According to r2SCAN, LaZn in Pnma has a density of states at the Fermi level of 0.65 per eV per atom.
According to r2SCAN, YPt in Cmcm has a density of states at the Fermi level of 0.68 per eV per atom.
According to r2SCAN, Nb2FeIn in P4/mmm has a density of states at the Fermi level of 0.45 per eV per atom.
At the r2SCAN level, Sc2CoGa in Fm-3m shows a density of states at the Fermi level of 0.37 per eV per atom.
According to r2SCAN, MgIn5 in P4/mmm has a density of states at the Fermi level of 0.41 per eV per atom.
At the r2SCAN level, Y2Au3Al in Fmmm shows a density of states at the Fermi level of 0.62 per eV per atom.
At the r2SCAN level, Ba5SrIn3 in P6_3/mcm shows a density of states at the Fermi level of 1.12 per eV per atom.
According to r2SCAN, La2Sc2Pt2O in I4/mmm has a density of states at the Fermi level of 0.64 per eV per atom.
At the r2SCAN level, MnCo2 in Cmcm shows a density of states at the Fermi level of 0.44 per eV per atom.
At the r2SCAN level, Tm5Co4Si14 in P2_1/c shows a density of states at the Fermi level of 0.28 per eV per atom.
According to r2SCAN, Cu3AsSe2S2 in Fmm2 has a density of states at the Fermi level of 0.15 per eV per atom.
According to r2SCAN, TlPb2NpO8 in Cmmm has a density of states at the Fermi level of 0.16 per eV per atom.